Calculated properties

Ba6RuNb9O30 (Cmm2); r²SCAN; E_f: -3.00 eV atom⁻¹
KCuCl2F (P-1); r²SCAN; calculated minimum direct band gap: 1.47 eV
CrSi2O5 (C2/m); r2SCAN+U; density: 2.60 g/cm³; energy relative to competing phases: 64 meV per atom
ScV2Ge (Cmcm); r²SCAN; E_f: -0.49 eV atom⁻¹
Ag3RuCl6 (silver ruthenium chloride) (P63/m); r2SCAN+rVV10; magnetization M: 0.00 Bohr magnetons per atom
ferric titanate (Cmcm); r²SCAN; rigidity modulus: 70 GPa; Young's modulus of elasticity: 187 GPa
YZrIrO6 (yttrium zirconium iridium oxide) (Pca21); HSE; magnetization M: 0.00 Bohr magnetons per atom
BeCN2 (Pnma); HSE; calculated E_gap: 2.16 eV
Mo2O3 (R-3c); r²SCAN; rigidity modulus: 169.2 GPa; Young's modulus of elasticity: 426 GPa
Bi4MnFe3O12 (bismuth manganese iron oxide) (Cc); r²SCAN; magnetization M: 0.00 Bohr magnetons per atom
VO2 (I41/amd); r2SCAN+U; maximum magnetic moment on an individual atom: 0.88 μ_B; magnetization: 0.35 T; FM stabilisation energy against the most favourable competing order: 14.4 meV per magnetic atom
Ca2MgO3 (Pmn21); r²SCAN; magnetization M: 0.00 Bohr magnetons per atom